With PBEsol on r²SCAN geometries, we obtain for vacancy-assisted gallium migration in VN (P-6m2, hexagonal) (N-site substitutional–vacancy pair, vacancy also on the N site) (remark: not checked against measurements; a structure wasn't relaxed in its final electronic state; an upper bound; activation energies built on it missed their lab check) a migration barrier (within the (001) plane) of 3.16 eV, a upper bound on the migration barrier (in all three dimensions) of 4.50 eV and a top of the highest hop in which the guest moves (above the lowest guest-vacancy pair) of 1.08 eV.

With ωB97M-V/SMD//B3LYP-D4, we obtain for Si–N bond cleavage by aqueous H2F3⁻ in the silicon nitride cluster model Si(NHSiH3)2(NH2)-NHSiH3 (3 additional explicit water molecules, 1 M etchant, associative mechanism) (remark: this method missed its lab check) an electronic energy of the third transition state relative to the separated reactants (Si-N breaks) of -87.3 kJ/mol and an electronic energy of the product complex relative to the separated reactants of -165.5 kJ/mol.

Calculations on the gas-phase protolysis SiHCl3 + CH3CH2OH → SiCl3OCH2CH3 + H2 with ωB97M-V//ωB97X-D3(BJ) (remark: this method missed its lab check on activation energies) yield an activation enthalpy at 298 K (from separated reactants, singlet path) of 108.7 kJ/mol.

With r²SCAN+rVV10, we obtain for the band of the skeletal bend at CH bonded to two C and Ru (mixed with the antisymmetric Ru-C stretch of CH bonded to two C and Ru; the lower in wavenumber of 2 such; one mode per cell) at the reacting site before the step O-Ru(EtCp)* + N2H4 → O-Ru(NHNH2)* + EtCpH (earlier: Ru(EtCp)(dmpd) binds at O-H and loses dmpd as Hdmpd; dmpd = 2,4-dimethylpentadienyl) on OH-terminated α-cristobalite SiO2(101) with 4.9 single Si-OH groups per nm² (cell area 1.6 nm²) (remark: not checked against measurements) an infrared intensity (per cell, field normal to the surface) of 0.2 km/mol.

Calculations on InAlP2 (P-4m2) with Se on 3.12% of the P sites (6.8×10²⁰ cm⁻³) (ordered alloy, periodic array of neutral dopants, at the undoped r2SCAN lattice, no spin-orbit coupling) with LAK on r²SCAN geometries (remark: not checked against measurements) yield a number of free electrons per dopant of 1.

With r²SCAN on r²SCAN+rVV10 geometries, we obtain for a Cl atom (bonded to In) of intact adsorbed InCl3 on hydroxylated monoclinic HfO2(-111), with 2.3 terminal OH and 2.3 bridging OH per nm² (coverage 0.76 per nm²) a Bader charge of Cl (ground state) of -0.60 e, a Bader charge of Cl (with the core hole, counting its charge) of 0.11 e and an adsorbate's gain of Bader electrons with the core hole (which overstates the charge transfer) of 0.19.

With ωB97M-V//r²SCAN+rVV10, we obtain for trisilylamine adsorbed on hydroxylated wurtzite ZnO(0001), with 5.6 bridging OH per nm² (coverage 0.92 per nm², reacted: split into Si3NH8 (on O and Zn) and H (on Zn), 2 Si-H bonds opened and 1 Si-H bond formed) (remark: not checked against measurements; the slab has an unscreened polarization field; other products may be lower) a reactive adsorption energy from the gas (negative if exothermic) of -2.32 eV.

Calculations on the complex formed by an aluminum-on-yttrium substitution and a nitrogen-on-oxygen substitution in cubic Y2O3 (lowest formation energy configuration for each q) with HSE06 (remark: not checked against measurements) yield a lowest principal value of the elastic dipole (positive if it expands the crystal) (charge -1, Fermi level at the valence band top) of -11.0 eV, a middle principal value of the elastic dipole (positive if it expands the crystal) (charge -1, Fermi level at the valence band top) of -9.6 eV and a highest principal value of the elastic dipole (positive if it expands the crystal) (charge -1, Fermi level at the valence band top) of -6.3 eV.

With LAK on r²SCAN geometries, we obtain for an O atom (bonded to 3 Ga; 2.80 Å from the defect) at an O vacancy holding two H (charge 0; as two H on metals; the missing O was bonded to 1 In and 2 Ga; nearest metals Ga at 1.8 Å, In at 2.2 Å, Ga at 2.4 Å, Ga at 3.4 Å and Ga at 3.8 Å) in amorphous phase of In-Ga-Zn-O with 2:3:1 cation stoichiometry (remark: such values missed their lab check; a learned potential made the glass) a quadrupole coupling C_Q of ¹⁷O of 5.26 MHz.

Calculations on a single Al adatom at a B step (with a triangular microfacet), with Mn in every second site of its edge, of Al(111) with transition-state theory on PBEsol (remark: the same calculation in r2SCAN+rVV10 missed its lab check on barriers; the added element's arrangement is assumed; only a scale, as the barrier is under 3 kT) yield a rate per path of hopping on the terrace (25 °C) of 1.9e+12 s⁻¹, a rate per path of hopping on the terrace (100 °C) of 1.9e+12 s⁻¹, a rate per path of hopping on the terrace (250 °C) of 1.9e+12 s⁻¹ and a rate per path of hopping on the terrace (400 °C) of 2e+12 s⁻¹.

Calculations on an O atom (bonded to 2 Ge at 1.72 to 1.79 Å with an angle of 138°; 3.4 Å from the defect's centre; 0.5 Å into the amorphous GeO2 from the interface) at a Ge dangling bond (backed by three Ge) (charge -1; 0.5 Å into the Ge from the interface) in a stack of Ge(111)–GeO2 interface with HSE06 ΔSCF (remark: atoms' shifts narrowly missed their lab check; one small model of the interface) yield a core-level O 1s binding-energy shift (relative to the same atom without the defect) of -0.32 eV.

With r²SCAN+rVV10, we obtain for a surface Ta atom (bonded to 9 Ta, and to N of the adsorbate; 0.1 Å above the adsorbate-free surface's top heavy atom; one of 2 alike) beside adsorbed atomic N on bare Ta(110) slab (surface coverage 0.81 nm⁻²) a shortest bond length Ta-Ta of 2.73 Å, a longest bond length Ta-Ta of 3.29 Å and a bond length Ta-N (to the adsorbate) of 2.02 Å.

With transition-state theory on HSE06-D3(BJ)//r²SCAN+rVV10, we obtain for the reaction C2H5* + H* → C2H6(g) (recombinative desorption) at two top atoms that face each other across a trough (Ga-C2H5 and As-H) on otherwise clean GaAs(110) (1.35 nm² cell) (remark: r2SCAN+rVV10 missed its lab check on barriers) a log10 of the rate constant of crossing the barrier in s⁻¹ (400 °C) of 4.9, a log10 of the rate constant of crossing the barrier in s⁻¹ (550 °C) of 6.3 and a log10 of the rate constant of crossing the barrier in s⁻¹ (700 °C) of 7.3.

With HSE06, we obtain for the complex formed by a chlorine-on-oxygen substitution and a niobium-on-zirconium substitution in monoclinic ZrO2 (P21/c, monoclinic) (lowest formation energy configuration for each q) (remark: the supercell may bias an open shell's anisotropy; not checked against measurements) a lowest principal value of the elastic dipole (positive if it expands the crystal) (charge +1, Fermi level at the valence band top) of -3.6 eV, a middle principal value of the elastic dipole (positive if it expands the crystal) (charge +1, Fermi level at the valence band top) of 2.1 eV and a highest principal value of the elastic dipole (positive if it expands the crystal) (charge +1, Fermi level at the valence band top) of 18.2 eV.

With r²SCAN ΔSCF on r²SCAN+rVV10 geometries, we obtain for a C atom (bonded to 2 C and 2 Co) of intact adsorbed dicobalt hexacarbonyl tert-butylacetylene on pristine α-Al2O3(0001) (surface coverage 0.73 nm⁻²) (remark: its lab check passed, but had no case like this; a bond of the surface opens) a core-level C 1s binding energy (from the vacuum level of the adsorbate-free surface, calibrated to one measured line) of 290.15 eV.

Calculations on vacancy-assisted niobium migration in TiRu (Pm-3m, cubic) (Ti-site substitutional–vacancy pair, vacancy also on the Ti site) with PBEsol on r²SCAN geometries (remark: the same calculation in r2SCAN missed its lab check) yield an activation energy of diffusion at a fixed vacancy concentration of 2.88 eV.